DFT results

According to r2SCAN, an In atom (bonded to 5 O; 2.57 Å from the defect) at interstitial H (charge +1; as a hydroxyl; nearest metals In at 2.6 Å, In at 2.7 Å, Zn at 2.9 Å, In at 3.2 Å and In at 3.3 Å) in amorphous phase of In-Ga-Zn-O with 4:2:3 cation stoichiometry (remark: not checked against measurements; a learned potential made the glass; without the cell's charged background, about 0.2 eV higher per unit of positive charge; with the core hole its sign may differ) has an initial-state In 1s binding-energy shift (relative to its element's mean in the defect-free film) of 0.73 eV and an initial-state In 1s binding-energy shift (relative to the same atom without the defect) of 0.45 eV.

According to harmonic transition-state theory on rev-vdW-DF2, the surface reaction CoCl* + H* = Co* + HCl* on the Co/Si-terminated (100) facet of CoSi (remark: this method missed its lab check on barriers; the saddle is mainly another motion than the bond's breaking) has a log10 of the forward rate constant in s⁻¹ (200 °C, per site at unit coverages) of -4.8, a log10 of the forward rate constant in s⁻¹ (300 °C, per site at unit coverages) of -1.4, a log10 of the forward rate constant in s⁻¹ (400 °C, per site at unit coverages) of 1.0 and a log10 of the backward rate constant in s⁻¹ (300 °C, per site at unit coverages) of 12.6.

According to optB88-vdW//rev-vdW-DF2, Ru(CH3NC(CH2)NCH3)(Me-amd)(CO)2 adsorbed on Ru(10-11) (Me-amd: N,N'-dimethylacetamidinate) (remark: the same calculation in rev-vdW-DF2 missed its lab check) has a formation energy (against Ru(s), CH4(g), NH3(g), H2O(g) and H2(g)) of 7.76 eV.

According to r2SCAN ΔSCF, an O atom (of a hydroxyl; neighbours Zn at 2.11 Å (which has 4 O), In at 2.24 Å (5 O), Zn at 2.25 Å (4 O); H at 0.975 Å; 0.98 Å from the defect) at interstitial H (charge +1; as a hydroxyl; nearest metals Zn at 2.4 Å, Zn at 2.4 Å, Ga at 2.7 Å, In at 2.9 Å and Zn at 3.4 Å) in low-density a-InGaZnO$_{4}$ (ρ = 4.75 g/cm³) (remark: a learned potential made the glass; without the cell's charged background, about 0.2 eV higher per unit of positive charge) has a core-level O 1s binding-energy shift (relative to its element's mean in the defect-free film) of 1.39 eV.

According to rev-vdW-DF2, CF$_{3}$ on unpassivated C54-TiSi$_{2}$(001) (0.64 intact molecules per nm²) (remark: the thin slab distorts; the surface is metastable, as it has a lower form) has a shortest bond from adsorbate F to surface Ti of 2.27 Å.

According to harmonic transition-state theory on r2SCAN+rVV10//rev-vdW-DF2, the reaction Ni(CH3C(CH2)CH3)(tmeda)Cl* → Ni(tmeda)Cl* + CH3C(CH2)CH3* on Al/Ni-terminated NiAl(110) (tmeda: tetramethylethylenediamine) (remark: the same calculation in rev-vdW-DF2 missed its lab check on barriers; further bonds break past the saddle) has a log10 of the forward rate constant in s⁻¹ (200 °C) of 6.3, a log10 of the forward rate constant in s⁻¹ (300 °C) of 7.6, a log10 of the forward rate constant in s⁻¹ (400 °C) of 8.5 and a log10 of the backward rate constant in s⁻¹ (300 °C, per site at unit coverages) of -0.1.

At the harmonic transition-state theory on rev-vdW-DF2 level, the reaction BHBr2* → BHBr* + Br* on Mo(110) (remark: this method missed its lab check on barriers; the saddle is mainly another motion than the bond's breaking) shows a log10 of the forward rate constant in s⁻¹ (200 °C) of 12.1, a log10 of the forward rate constant in s⁻¹ (300 °C) of 12.2, a log10 of the forward rate constant in s⁻¹ (400 °C) of 12.2, a log10 of the backward rate constant in s⁻¹ (300 °C, per site at unit coverages) of 1.8 and a log10 of the reaction probability per collision from the gas (300 °C) of 0.0.

According to r2SCAN+rVV10, tetragonal (P42/nmc) Hf0.5Zr0.5O2 with Mg on 3.12% of the cation sites and compensating vacancies on 1.56% of the O sites (clamped to the polar phase's (001) plane at -2% biaxial strain, in its own lowest orientation, one quasi-random Zr16Hf15MgO63 cell) has a mean Bader charge of Mg of 1.77 e, a mean Bader charge of Hf of 2.73 e, a mean Bader charge of Zr of 2.69 e and a mean Bader charge of O of -1.36 e.

At the ωB97M-V//ωB97X-D3(BJ) level, the gas-phase release of a singly charged chlorine cation from CoCl$_{2}$(C$_{2}$H$_{4}$)⁺ to form CoCl(C$_{2}$H$_{4}$) (remark: not checked against measurements; a ground state's spin is unsure) shows a dissociation energy at 0 K of 6.45 eV.

According to rev-vdW-DF2, D023 hafnium trialuminide in I4/mmm has a highest phonon frequency, without LO-TO splitting of 357 cm-1, a zero-point energy of 0.041 eV/atom and a vibrational entropy at 298 K per mole of formula units of 106.9 J/(mol K).

At the ωB97M-V//ωB97X-D3(BJ) level, the gas-phase dissociative electron attachment e⁻ + AgCp → Ag + Cp⁻ (remark: not checked against measurements) shows a thermochemical threshold energy at 0 K of -0.22 eV.

At the PBEsol level, the perovskite polymorph of LaLuO$_{3}$ (biaxially strained (001) film, ε = +2%, space group P21/m, pseudo-cubic frame with a ≤ b) (remark: not checked against measurements) shows a lattice constant a of 4.221 Å, a lattice constant b of 4.221 Å, a lattice constant c of 4.075 Å, a volume per formula unit of 72.56 Å³, a mean bond angle at the anions that join octahedra of 142.1 degrees and a largest deviation of a cell angle from 90° of 1.9 degrees.